{"formula": "restructured a-SiO₂ terminated by free OH after adsorption of 4.1 HF molecules per nm²", "case": "A = 1.45 nm² per surface cell", "xc": "r2SCAN+rVV10", "remark": "a rebuilt layer, which a real surface needn't reach; one patch of a glass that a learned potential made", "mean Bader charge before the modification (lifted surface Si bonded to 2 F of the added atoms) [e]": 3.35, "mean Bader charge after the modification (lifted surface Si bonded to 2 F of the added atoms) [e]": 3.38, "mean length of the intact back bonds to O before the modification (lifted surface Si bonded to 2 F of the added atoms) [Å]": 1.620, "mean length of the intact back bonds to O after the modification (lifted surface Si bonded to 2 F of the added atoms) [Å]": 1.600}